Simulation summary

Task: estimate the r2SCAN + SOC result for tetragonal ThAu2Si2 (space group I4/mmm, #139) (remark: The undoped crystal's own electrons and holes change the coefficient by 10 μV/K or more up to 10²¹ per cm³ at 300 K, up to 10²¹ at 600 K and up to 10²¹ at 900 K, and the second set's often at heavier doping and lower temperature too. Those values, of which some even have their sign reversed, hang on the overlap, and on giving electrons and holes the same relaxation time. r2SCAN can close a real gap).
Answer: σ_a/τ (undoped, 300 K) 390 ×10¹⁸ per Ω m s, σ_a/τ (undoped, 600 K) 380 ×10¹⁸ per Ω m s, σ_a/τ (undoped, 900 K) 370 ×10¹⁸ per Ω m s, intrinsic electrical conductivity in the c direction divided by the relaxation time at room temperature 230 ×10¹⁸ per Ω m s, intrinsic electrical conductivity in the c direction divided by the relaxation time at 600 K 230 ×10¹⁸ per Ω m s and intrinsic electrical conductivity in the c direction divided by the relaxation time at 900 K 230 ×10¹⁸ per Ω m s

Q: What does r2SCAN + SOC give for monoclinic Bi2ZnO4 (space group C2/m, #12)?
A: The relaxation-time-normalized electrical conductivity of the undoped crystal along its most conductive axis at 900 K is 6.6e-05 ×10¹⁸ per Ω m s, the undoped electrical conductivity over relaxation time along the second principal axis at 900 K is 3.7e-05 ×10¹⁸ per Ω m s and the smallest principal value of intrinsic σ/τ at 900 K is 1.4e-05 ×10¹⁸ per Ω m s.

Task: estimate the r2SCAN + SOC result for YAlSi (space group Cmcm) (remark: The undoped crystal's own electrons and holes change the coefficient by 10 μV/K or more up to 10²¹ per cm³ at 300 K, up to 10²¹ at 600 K and up to 10²¹ at 900 K, and the second set's often at heavier doping and lower temperature too. Those values hang on the overlap, and on giving electrons and holes the same relaxation time. r2SCAN can close a real gap).
Answer: intrinsic electrical conductivity in the c direction divided by the relaxation time at room temperature 400 ×10¹⁸ per Ω m s, intrinsic electrical conductivity in the c direction divided by the relaxation time at 600 K 400 ×10¹⁸ per Ω m s and intrinsic electrical conductivity in the c direction divided by the relaxation time at 900 K 400 ×10¹⁸ per Ω m s

Q: What does r2SCAN + SOC give for Ag2AuAsS4 (space group I-4) (remark: The undoped crystal's own electrons and holes change the coefficient by 10 μV/K or more up to 10¹⁸ per cm³ at 300 K, up to 10¹⁹ at 600 K and up to 10²⁰ at 900 K, and the second set's often at heavier doping and lower temperature too. Those values, of which some even have their sign reversed, hang on the gap, and on giving electrons and holes the same relaxation time. r2SCAN usually makes a gap too narrow. HSE06 gives these bands a gap of 0.83 eV)?
A: The 300 K conductivity-to-relaxation-time ratio (undoped) is 0.033 ×10¹⁸ per Ω m s, the 600 K conductivity-to-relaxation-time ratio (undoped) is 0.64 ×10¹⁸ per Ω m s and the 900 K conductivity-to-relaxation-time ratio (undoped) is 2.0 ×10¹⁸ per Ω m s.